Simulation summary

formula & space group & system & theory & remark & result \\
\hline
Mg5CdZn4Sn2 & I4/mmm & +2.4% biaxial strain in the (001) plane, other dimensions held & r2SCAN & - & density of electronic states g(E) within roughly 0.4 eV on either side of the Fermi level 0.337 states/eV per atom \\
Ga$_2$ZnSiN$_4$ & #25 & - & r2SCAN & - & lowest zone-center optical phonon frequency (negative if imaginary) 140.3 1/cm; average κ$_L$ at 300 K 53.13 W/(m·K); orientation-averaged phonon thermal conductivity at 300 K for isotopically pure material 56.94 W/(m·K) \\
FeLaGe$_3$ & #107 & -2.25% biaxial strain in the (001) plane & SevenNet-0 (machine-learned potential) & - & lowest zone-center optical phonon frequency (negative if imaginary) 83.71 1/cm \\
Ga$_2$InSb$_3$ & #186 & - & r2SCAN0 & - & calculated lowest direct bandgap 1.053 eV \\
AlGaPAs & #160 & -1% uniaxial strain along [0001] & rSCAN & - & mean atomic volume 21.6 Å^3/atom \\
BiRuZrLi & #216 & - & PBEsol & - & elastic stiffness c44 70.72 GPa; Poisson's ratio (Hill) 0.309; isotropic aggregate V$_P$ 4.594 km/s; polycrystalline transverse sound velocity 2.417 km/s; Debye temperature derived from elastic moduli 312.0 K \\
TaInSe$_4$ & #13 & - & mBEEF & - & calculated band gap E$_g$ 0.00 eV \\
SbF$_3$ & #40 & - & r2SCAN+D3(BJ) & without LO-TO splitting & highest-frequency Γ mode without LO–TO splitting 576 1/cm \\
ordered SnS$_{0.5}$Te$_{1.5}$ & #164 & - & rVV10 & - & calculated band gap E$_g$ 0.00 eV \\
Zn$_2$Sr$_2$Sb$_2$O & #194 & - & AM05 & - & mean atomic volume 23.9 Å^3/atom \\
AlIn$_2$BAs$_4$ & #38 & at 3 GPa & optB88-vdW & - & mean atomic volume 22.7 Å^3/atom \\
CuNiC$_4$N$_4$ & #63 & - & r2SCAN+D3(BJ) & - & net spin moment 0.10 μB/atom \\
Mg2CdZnS4 & R3m & - & r2SCAN & doubtful & c-axis component of the lattice thermal conductivity tensor at 300 K 1.149 W/(m·K) \\
CaRhSn & P4/nmm & - & PBEsol+DMFT & - & largest paramagnetic-state d-shell local moment at long times 0.072 Bohr magnetons; largest unscreened (instantaneous) d-shell local moment 1.122 Bohr magnetons; quasiparticle mass enhancement 1.064 \\
Bi$_4$Au$_3$CuAg$_4$ & #121 & - & PBEsol & - & mean atomic volume 21.3 Å^3/atom \\
hexagonal GeSb$_4$Te$_7$ & - & - & SOGGA & - & calculated lowest direct bandgap 0.199 eV \\
AlSc$_2$RhS$_6$ & #148 & - & PBEsol & - & elastic stiffness c33 118.0 GPa; elastic stiffness c44 45.33 GPa; highest Gamma-point phonon wavenumber of the calculated cell 358.7 1/cm; energy relative to the composition-weighted average of RhAl$_3$S$_6$ and RhSc$_3$S$_6$ in their R-3 forms 33.83 meV atom⁻¹; Poisson's ratio (Hill) 0.278; isotropic aggregate V$_P$ 5.914 km/s \\
Co$_3$Mg$_2$As & #166 & - & PBEsol & - & B$_0$ 142 GPa \\
CuSc$_2$Mg$_2$ & #139 & -1.5% uniaxial strain along [100] & HSE03 & - & mean atomic volume 20.9 Å^3/atom \\
Hf$_3$Si$_4$C$_7$ & #160 & on the lattice of Ti3Si4C7 & HSE12s+SOC & - & calculated lowest direct bandgap 1.419 eV \\
ZrCu3S4 & I-42m & - & r2SCAN & - & density 4.388 g/cc; mean nearest-neighbor separation 2.310 Å; lattice parameter a 5.371 Å; length of lattice vector c 10.76 Å; mean distance between the zirconium site and the 4 closest atoms 2.436 Å \\
ordered Sn$_{0.2}$Ge$_{0.4}$Si$_{0.4}$ & #160 & - & r2SCAN+rVV10 & - & formation energy from the elements 0.10 eV/atom \\
Al$_4$C$_2$SSe & #82 & - & HSE06 & - & m$_e$* 0.31 m0 \\
PbSnMgTe$_3$ & #44 & - & PBEsol & without LO-TO splitting & highest-frequency Γ mode without LO–TO splitting 183 1/cm \\